r2SCAN+rVV10 gives a parallel bilayer of GaSe-type AlSe on ZrS2 sliding from AbC AbbA to AbC BccB stacking (site order bottom to top, uppercase = anion, coherently strained layers) (remark: not checked against measurements) a sliding barrier out of AbC AbbA stacking of 18.43 meV per unit cell, a ΔE_slide/A out of AbC AbbA stacking of 1.546 meV/Å^2, a sliding barrier height leaving AbC BccB stacking of 7.51 meV per unit cell and a peak interlayer shear stress (out of AbC AbbA stacking) of 327 MPa.

rev-vdW-DF2 gives α-In2Se3-prototype Al2Te3 bilayer (top layer fourfold side up, bottom layer fourfold side down) sliding from AbBcA BaCcB to AbBcA CbAaC (stacking order: bottom → top, anions: uppercase) (remark: not checked against measurements; sensitive to the choice of valence shells; a change to the β form may be easier than sliding) a sliding energy barrier of 22.01 meV per unit cell and an activation energy per unit area for layer sliding of 1.516 meV/Å^2.

rev-vdW-DF2 gives a parallel bilayer of BN sliding from Ab Bc to Ab Ca stacking (under a vertical pressure of 1 GPa, sites lettered from the bottom, anions in capitals) (remark: not checked against measurements; this method probably binds layers somewhat too strongly) a sliding energy barrier of 5.46 meV per unit cell and an activation energy per unit area for layer sliding of 1.002 meV/Å^2.